According to PBEsol on HSE06 geometries, the Mn_i defect in zinc-blende SiGe (F-43m) (ordered alloy, q = +2, S = 5/2, near-Td) has a total spin-up minus spin-down population of the Ge atoms of 0.80 electrons, a total spin-up minus spin-down population of the Mn atoms of 3.44 electrons and a total spin-up minus spin-down population of the Si atoms of 0.77 electrons.

At the HSE06 level, a nearest-neighbor N_O–H_i pair in alpha-quartz GeO2 (defect charge +1, electron spin 1/2, point symmetry ~C1) shows a total spin-up minus spin-down population of the Ge atoms of -0.01 electrons, a total spin-up minus spin-down population of the H atoms of 0.05 electrons, a total spin-up minus spin-down population of the N atoms of 0.87 electrons and a total spin-up minus spin-down population of the O atoms of 0.10 electrons.

At the HSE06 level, a nearest-neighbor Ge_Y–O_i pair in cubic Y2O3 (defect charge +2, S = 1/2, Y position (6 × O, d_avg = 2.28 Å), ~C1 point symmetry) shows a total spin-up minus spin-down population of the Ge atoms of 0.00 electrons, a total spin-up minus spin-down population of the O atoms of 1.03 electrons and a total spin-up minus spin-down population of the Y atoms of -0.02 electrons.